{"formula": "low-density a-InGaZnO4 model with ρ = 4.75 g·cm⁻³", "case": "In atom (bonded to 5 O; 3.43 Å from the defect) at an O vacancy holding one H (charge -1; as H on metal; the missing O was bonded to 2 In and 1 Ga; nearest metals Ga at 1.6 Å, In at 2.3 Å, Ga at 3.3 Å, In at 3.6 Å and In at 3.7 Å)", "xc": "r2SCAN meta-GGA", "remark": "not checked against measurements; a learned potential made the glass; metals trap two of the electrons, and in HSE06 such forms are almost never as stable as charge +1; without the cell's charged background, about 0.2 eV higher per unit of positive charge; with the core hole its sign may differ", "initial-state In 1s core-level shift (CLS) from the mean In binding energy in the defect-free film [eV]": -0.11, "initial-state In 1s core-level shift (CLS) from the same atom's binding energy in the pristine structure [eV]": 0.08}